DFT results

Formula  Symmetry  System  Method  Remark  Result
rhombohedral NbSTe  #160  two-dimensional structure, 3 layers  vdW-DF-C09  doubtful  vacuum work function 5.3 eV
monoclinic LaScTaNbO8  #8  -  r2SCAN  doubtful: it includes the strain energy of another functional's geometry  ΔH_mix relative to LaScTa2O8 (Cm) and LaScNb2O8 (Cm) 0.488 meV atom⁻¹
HfZr2TiTe8  P2/m  -  r2SCAN+rVV10  doubtful: it includes the strain energy of another functional's geometry  E_f -0.9 eV per atom
lithium bromide (LiBr)  -  (001) slab, about 14 Å thick  HSE06@PBE  -  theoretical band gap 6.1 eV
Cd2SSe  P3m1  (11-20) surface, 6.3 Å film  PET-MAD-S 1.6 (machine-learned potential)  -  surface formation energy 0.4 J/m2
trigonal Ga2AlPAs2  #156  (11-20) surface, 5.9 Å film  PBEsol  -  mean nearest-neighbour distance 2.394 angstrom; vertical distance between the film's topmost and bottommost nuclei 4.512 angstrom; minimum nearest-neighbour distance 2.329 angstrom
orthorhombic MoGeSi  #65  -  MACE-MPA-0 (machine-learned potential)  -  Hill shear modulus 151.9 GPa; aggregate Young's modulus Y (VRH) 357.9 GPa
orthorhombic BaPbZr2O6  #25  substitutional bismuth impurity at the lead site, 1 in 4  PBEsol  -  unit-cell edge length a 4.182 angstrom; b 8.368 angstrom; c-axis lattice parameter 4.197 angstrom; avg. dopant–NN distance (4 neighbors) 2.391 angstrom; relative change in volume per atom 0.527 %
tetragonal WMoAgAl5  #123  substitutional magnesium impurity at the silver site, 1 in 4  LDA  doubtful: the average over energy may be far from the value at the Fermi level itself, and can even change the other way  electronic density of states near the Fermi level (within about 0.4 eV) 0.254 states/eV per atom
monoclinic NaLi3C2O6  #12  -  MACE-MPA-0 (machine-learned potential)  -  frequency of the highest optical mode at Γ in the computed cell 1433 cm⁻¹
cubic CsBa  #221  -  PET-OMat-S (machine-learned potential)  -  volume per atom 84 A^3/atom
rhombohedral WSSe  #160  -  LDA  -  E_f -0.8 eV per atom